{"compound": "beta-trilithium phosphate", "method": "PBEsol", "static dielectric constant": 5.5}
{"compound": "MgIn₂SiSn₂", "space_group": "No. 72", "method": "r2SCAN", "formation energy [eV/atom]": 0.15}
{"compound": "SnNi₅", "space_group": "No. 12", "method": "MACE-MPA-0 (machine-learned potential)", "lowest optical phonon at the zone centre (negative if imaginary) [cm⁻¹]": 99.52}
{"compound": "KHTeO3", "space_group": "P-1", "method": "TM", "hole mass (harmonic mean over directions) [m_e]": 2.998}
{"compound": "TlHgCsCl₆", "space_group": "No. 149", "system": "+1% uniaxial strain along [11-20]", "method": "PET-MAD-S 1.6 (machine-learned potential)", "energy relative to the unstrained cell [meV/atom]": 0.109, "uniaxial stress, positive in tension [GPa]": 0.099}
{"compound": "Cr₂SrO₅", "space_group": "No. 11", "method": "LDA", "computed band gap [eV]": 0.00}
{"compound": "Sn₂PbCaO₆", "space_group": "No. 25", "method": "PBEsol", "formation energy [eV/atom]": -1.83}
{"compound": "Ca2LaIn9", "space_group": "I4/mmm", "system": "I4/mmm order with 67% unlike pairs", "method": "PBEsol", "formation energy [eV/atom]": -0.41}
{"compound": "AgCd2GaO4", "space_group": "Fmm2", "method": "MACE-MPA-0 (machine-learned potential)", "volume [Å³/atom]": 15.6}
{"compound": "Al₂BaGeO₆", "space_group": "No. 148", "method": "PBEsol", "mean electron effective mass [m_e]": 0.48}
{"compound": "Na₆H₄ClF", "space_group": "No. 12", "method": "DSH", "computed smallest direct gap [eV]": 6.921}
{"compound": "SnHgNa₂Cl₆", "space_group": "No. 146", "method": "r2SCAN", "volume [Å³/atom]": 26.6}
{"compound": "TaHf₂TiSi₄", "space_group": "No. 47", "system": "-1.5% uniaxial strain along [100]", "method": "PBEsol", "computed band gap [eV]": 0.00}
{"compound": "ZrPtCoSi₂", "space_group": "No. 22", "method": "OFR2", "density of states within about 0.4 eV of the Fermi level [states/eV per atom]": 0.588}
{"compound": "Cu₃AuLi₄", "space_group": "No. 25", "method": "PBEsol", "formation energy [eV/atom]": -0.08}
{"compound": "PdCo2Sn4", "space_group": "C2/m", "system": "+1.6% biaxial strain in the (100) plane", "method": "r2SCAN", "computed band gap [eV]": 0.00}
{"compound": "Pb₂CaS₃", "space_group": "No. 164", "method": "OFR2", "computed smallest direct gap [eV]": 1.211}
{"compound": "BaCu2O4", "space_group": "I41/a", "method": "TASK", "computed band gap [eV]": 0.96}
{"compound": "Zn₃Ga₂RuLu₃", "space_group": "No. 189", "system": "on the lattice of Sc3RuGa2Zn3", "method": "r2SCAN+SOC", "density of states within about 0.2 eV of the Fermi level [states/eV per atom]": 0.799}
{"compound": "Rb4RuO4", "space_group": "C2/m", "method": "MACE-MPA-0 (machine-learned potential)", "lowest optical phonon at the zone centre (negative if imaginary) [cm⁻¹]": 71.28}
{"compound": "Sn₂Pt₂Mg₃", "space_group": "No. 166", "method": "PBEsol", "volume [Å³/atom]": 19.1}
{"compound": "PtNiMo₅Ti", "space_group": "No. 25", "method": "HSE06", "formation energy [eV/atom]": -0.06}
{"compound": "Be2CuScTe4", "space_group": "I-42m", "system": "on the lattice of Be2CuGaTe4", "method": "HSE06", "elastic constant C33 [GPa]": 93.49, "elastic constant C44 [GPa]": 15.16, "Poisson's ratio (Hill average)": 0.397, "longitudinal speed of sound in a polycrystal [km/s]": 4.102, "transverse speed of sound in a polycrystal [km/s]": 1.692, "elastic Debye temperature [K]": 195.3}
{"compound": "BiSbOSe₂", "space_group": "No. 36", "method": "EV93", "computed smallest direct gap [eV]": 0.923}